Computed values

crystal & space group & case & theory & remark & result \\
\hline
RuGaO4 & P21/c & - & vdW-DF-cx & - & net moment 0.1 μB per atom \\
monoclinic SrFeRhAs2 & C2 & - & LDA & doubtful: it includes the strain energy of another functional's geometry & energy of formation -0.8 eV per atom \\
rhombohedral CuSnBi & R-3m & at 3 GPa & HSE06 & doubtful & density of states within about 0.2 eV of the Fermi level 0.315 states/eV per atom \\
CoGeO3 & R32 & spins alternating (10-10) planes & BEEF-vdW & - & net moment 0.0 μB per atom \\